AgRbIBr6 in Imm2 | r2SCAN+rVV10 | m*_h,∥c: 1.6 m_0 | m_h* along b: 5.3 m_0 | hole effective mass along the a axis: 16 m_0
Bi2TeSe2 in Immm | r2SCAN+rVV10 | electron effective mass m_e* along the b direction: 0.046 m_0 | electron effective mass m_e* along the c direction: 0.45 m_0 | electron m* (∥ a): 0.46 m_0
NiAl2Br8 in C2/c | HSE06 | computed bandgap energy: 3.53 eV
intermetallic La2Au3Zn4In in P-4m2 | r²SCAN | V_zz at the La nucleus: 6.52 ×10²¹ V/m² | lanthanum electric field gradient (EFG) asymmetry parameter: 0.07 | magnitude of the La quadrupole coupling constant: 32.5 MHz | highest-frequency La NQR line: 6.95 MHz | V_zz at the In nucleus: -11.4 ×10²¹ V/m² | indium electric field gradient (EFG) asymmetry parameter: 0.00
intermetallic FePd9Cu2 in P4/mmm | r²SCAN | average Bader volume of Fe: 10.5 Å3 | average Bader volume of Pd: 15.3 Å3 | average Bader volume of Cu: 11.3 Å3
intermetallic Hf2V3Ru in P63/mmc | r²SCAN | magnitude of the V quadrupole coupling constant: 1.90 MHz | highest-frequency V NQR line: 0.393 MHz | V_zz at the Ru nucleus: 11.6 ×10²¹ V/m² | ruthenium electric field gradient (EFG) asymmetry parameter: 0.00 | magnitude of the Ru quadrupole coupling constant: 129 MHz | highest-frequency Ru NQR line: 38.7 MHz
potassium hafnium sulfide K4HfS4 in P-1 | r2SCAN+rVV10 | n-type DOS effective mass: 0.56 m_0 | effective density of states in the conduction band at 300 K: 1.1e+19 cm^-3 | energy separation to the next conduction band: 0.23 eV | effective mass of a hole (m*_h): 9.2 m_0 | m_h* (DOS): 10 m_0 | effective density of states for holes at T = 300 K: 8.5e+20 cm^-3
cesium rubidium thallium fluoride Cs3RbTl2F6 in C2/m | r2SCAN shifted to the HSE06 gap | n_∞: 1.66 | ε_inf: 2.77 | index of refraction at 589 nm: 1.69 | long-wavelength refractive-index anisotropy: 0.006 | birefringence value (Δn) at λ = 589 nm: 0.007 | Abbe value: 36
intermetallic TmNiGa in Pnma | r²SCAN | volume-normalized absorption cross section of a small nanosphere in water (400–700 nm): 19 μm²/μm³ | volume-normalized absorption cross section of a small nanosphere in water (700–1350 nm): 5.8 μm²/μm³
scandium zirconium ruthenium silicide Sc2ZrRu5Si2 in P4/mbm | r²SCAN | number of electrons in occupied 3p states per Si atom: 2.6 | band center ε_3p − E_F of occupied Si states: -4.20 eV
Na2Ge(OH)6 in R-3 | r2SCAN+rVV10 | formation energy: -1.46 eV atom⁻¹
intermetallic RhPd2Cu5 in I4/mmm | r²SCAN | net magnetization: 0.044 T | spin polarization at E_F: -32 %
strontium iron platinum oxide SrFePtO6 in P312 | r²SCAN | site-averaged Fe spin moment (incl. induced contributions): 2.86 Bohr magnetons | site-averaged Pt spin moment (incl. induced contributions): 0.81 Bohr magnetons
AlSeBr7 in Pc | r2SCAN+rVV10 | modulus of rigidity: 4.5 GPa | Young's modulus: 12.0 GPa | Poisson's ratio: 0.33 | volumetric mass density: 3.67 g/cm³ | bulk modulus under hydrostatic loading: 11.3 GPa | universal anisotropy index A^U: 1.7
intermetallic Sr8Pt2Au in C2/m | r²SCAN | B_0: 23 GPa
lanthanum palladium nitride La3PdN in Pnma | r²SCAN | Im ε_inter at ħω = 3 eV: 6.5 | Im ε_inter at ħω = 5 eV: 6.9